DFT results

formula & system & method & remark & reaction energy for dissociation at 0 K [eV] \\
\hline
gas-phase dissociation Ru(PhEt)(C4H6)⁻ → Ru(PhEt)⁻ + 1,3-C4H6 & PhEt: ethylbenzene, ligand: butadiene & ωB97M-V//ωB97X-D3(BJ) & not checked against measurements; the ion is at best metastable & 2.53 \\
gas-phase dissociation CHF=CF⁺ → CHFC⁺ + F & parent molecule: 1,2-difluorovinyl radical & ωB97M-V//ωB97X-D3(BJ) & not checked against measurements; a ground state's spin is unsure & 5.59 \\
unimolecular decomposition OsOCl$_3$⁻ → Cl⁻ + OsOCl$_2$ in vacuum & - & ωB97M-V//ωB97X-D3(BJ) & not checked against measurements & 2.34 \\
SnI⁻ formation by gas-phase elimination of atomic Br from SnBrI⁻ & - & ωB97M-V//ωB97X-D3(BJ) & not checked against measurements & 3.55 \\
gas-phase dissociation SiBr(OMe)3⁺ → Si(OMe)3 + Br⁺ & - & ωB97M-V//ωB97X-D3(BJ) & not checked against measurements & 6.33 \\
the gas-phase dissociation InH2(NH3)⁻ (in loosely held pieces) → InH2⁻ + NH3 & - & ωB97M-V//ωB97X-D3(BJ) & not checked against measurements & 0.24 \\
gas-phase dissociation MoCl5(NHMe)⁻ → MoCl5⁻ + NHMe & - & ωB97M-V//ωB97X-D3(BJ) & not checked against measurements; far from the other functionals & 1.41 \\
Ge(SiH$_3$)$_3$⁺ → Ge(SiH$_3$)$_2$⁺ + SiH$_3$ (gas phase) & - & ωB97M-V//ωB97X-D3(BJ) & not checked against measurements & 3.04 \\
the gas-phase dissociation ZrCl2(NH2)⁻ → ZrCl2⁻ + NH2 & - & ωB97M-V//ωB97X-D3(BJ) & not checked against measurements & 3.93 \\
the gas-phase dissociation HfCp(NMe2)2⁻ → Hf(NMe2)2⁻ + Cp & - & ωB97M-V//ωB97X-D3(BJ) & not checked against measurements; more diffuse functions might bind the anion more; the ion is at best metastable & 4.24 \\
unimolecular decomposition SiF(OH)⁻ → F⁻ + Si(OH) in vacuum & - & ωB97M-V//ωB97X-D3(BJ) & not checked against measurements; more diffuse functions might bind the anion more; the ion is at best metastable & 3.10 \\
gas-phase dissociation Ni(C2Me2)(CO)2⁺ → Ni(CO)2⁺ + MeC≡CMe & C2Me2: 2-butyne & ωB97M-V//ωB97X-D3(BJ) & not checked against measurements; far from the other functionals; the double hybrid and the other functionals disagree & 1.71 \\
the gas-phase dissociation FeI2(CO)2⁻ → FeI2(CO)⁻ + CO & - & ωB97M-V//ωB97X-D3(BJ) & not checked against measurements & 0.65 \\
dissociation of gaseous AlFCl2⁺ into AlCl2 and F⁺ & - & ωB97M-V//ωB97X-D3(BJ) & not checked against measurements & 12.40 \\
gas-phase dissociation CH2=C=CH2⁺ → CH2C≡CH⁺ + H & parent molecule: allene & ωB97M-V//ωB97X-D3(BJ) & not checked against measurements & 3.05 \\
gas-phase dissociation Cu(vtms)⁻ (in loosely held pieces) → Cu⁻ + SiMe3(vinyl) & vtms: vinyltrimethylsilane & ωB97M-V//ωB97X-D3(BJ) & not checked against measurements & 0.25 \\
InHF$_2$⁺(g) dissociating from its rearranged geometry to InHF⁺(g) and F(g) & - & ωB97M-V//ωB97X-D3(BJ) & not checked against measurements & 3.52 \\
reaction RuClBr$_2$⁺(g) → RuClBr⁺(g) + Br(g) & - & ωB97M-V//ωB97X-D3(BJ) & not checked against measurements; a ground state's spin is unsure & 1.92 \\
HfCl(OH)$_2$⁻ formation by gas-phase elimination of atomic Cl from HfCl$_2$(OH)$_2$⁻ & - & ωB97M-V//ωB97X-D3(BJ) & not checked against measurements & 4.80 \\
SO$_2$⁻ formation by gas-phase elimination of atomic Cl from SO$_2$Cl⁻ & - & ωB97M-V//ωB97X-D3(BJ) & not checked against measurements & 3.44 \\
gas-phase dissociation Mo(O)MeCl⁻ → MoOCl + CH3⁻ & - & ωB97M-V//ωB97X-D3(BJ) & not checked against measurements & 4.40 \\
the gas-phase dissociation RuCl⁻ → Ru + Cl⁻ & - & ωB97M-V//ωB97X-D3(BJ) & not checked against measurements; includes a large, rough spin-orbit shift; an atom's spin-orbit lowering may be too small & 1.60 \\
breakup of free SiCl(OH)⁺ into the OH⁺ fragment ion and its neutral partner SiCl & - & ωB97M-V//ωB97X-D3(BJ) & not checked against measurements & 8.90 \\
the gas-phase dissociation GaH2(SMe)⁻ → GaH(SMe)⁻ + H & - & ωB97M-V//ωB97X-D3(BJ) & not checked against measurements & 1.98 \\